## SrPbTi2O6 (I-42m), ε_biax = +1% in the (001) plane
PBEsol results
remark: doubtful
hole effective mass (harmonic mean over directions): 1.509 m0